Calculated properties

HSE06 predicts that orthorhombic La₂Cu₄As₂P [No. 20] (remark: doubtful: it includes the strain energy of another functional's geometry) has a formation energy of -0.74 eV per atom.

r2SCAN+D3(BJ) gives a 2D slab of monoclinic ScBi₂SbTe₆ [No. 6] (1-layer-thick film) (remark: doubtful) an electron affinity of 4.42 eV.